First-principles data

* Ca$_{2}$Ga$_{3}$Si (space group Pmm2, #25): r²SCAN+rVV10 shear modulus 48 GPa, elastic modulus 114 GPa
* Ti2TaC3 (space group Immm): r²SCAN shear modulus 219 GPa, elastic modulus 524 GPa
* orthorhombic barium indium oxide: r²SCAN+rVV10 shear modulus 43 GPa, elastic modulus 113 GPa
* strontium orthoborate (Sr$_{3}$(BO$_{3}$)$_{2}$) (space group C2/m, #12): r²SCAN shear modulus 33 GPa, elastic modulus 89 GPa
* TbGa$_{3}$ (space group P6$_{3}$/mmc, #194): r²SCAN shear modulus 48 GPa, elastic modulus 120 GPa
* Pb2ZrSe4 (space group Pbam): r²SCAN+rVV10 shear modulus 18 GPa, elastic modulus 47 GPa
* Mg$_{9}$Ge$_{5}$ (space group P6$_{3}$/m, #176): r²SCAN shear modulus 41 GPa, elastic modulus 99 GPa
* Fe$_{2}$Al$_{3}$Si$_{3}$ (space group P2$_{1}$/c, #14): r²SCAN shear modulus 100 GPa, elastic modulus 248 GPa
* CrFe$_{15}$P$_{64}$ (space group C2, #5): r²SCAN shear modulus 127 GPa, elastic modulus 294 GPa
* ScGeO (space group P4/nmm, #129): r²SCAN shear modulus 51 GPa, elastic modulus 132 GPa
* Hf15TcO32 (space group P1): r²SCAN shear modulus 102 GPa, elastic modulus 264 GPa
* BaLu2O4 (space group Cmcm): r²SCAN shear modulus 66 GPa, elastic modulus 170 GPa
* ScPt$_{2}$In$_{2}$ (space group P$\bar{3}$m1, #164): GGA-PBEsol shear modulus 50 GPa, elastic modulus 133 GPa
* Cs$_{3}$PdBr$_{5}$ (space group P4/mbm, #127): r²SCAN+rVV10 shear modulus 6 GPa, elastic modulus 15 GPa
* Lu$_{2}$CoAl$_{4}$Ge$_{2}$ (space group I4/mmm, #139): r²SCAN shear modulus 72 GPa, elastic modulus 176 GPa
* Li$_{9}$SrPd$_{3}$ (space group C2/m, #12): r²SCAN+rVV10 shear modulus 14 GPa, elastic modulus 38 GPa